DFT results

At the rev-vdW-DF2 level, acac dissociation from adsorbed Rh(acac)(CO)₂ into Rh(CO)₂* + acac* on Al-precovered Rh(111) (11.4 Al/nm²) (1.57 nm² cell, acac: acetylacetonate) (remark: the layer has a lower arrangement that the search missed; the barrier may be far too high, as the path may not begin at the reactant's lowest pose; the surface itself rearranges; the layer rearranges into a higher form than its reference, and a lower one may exist; the search may have missed a lower arrangement of the layer) shows a r(Rh···O) of the scissile bond in the transition structure of 2.84 Å, a magnitude of the imaginary vibrational wavenumber at the saddle point, slab kept rigid of 33 1/cm, a transition-state net Bader charge of the adsorbate of -3.77 e and an E_ZPE(TS) − E_ZPE(IS) of -0.02 eV. At the r2SCAN level, diffusion of interstitial Li in diniobium nitride [P3̄1m, trigonal] (remark: not checked against measurements) shows an activation energy for migration within the (001) plane of 1.36 eV, a migration barrier in all three dimensions of 1.45 eV and a solution energy at the highest saddle point, relative to bulk Li of 5.07 eV.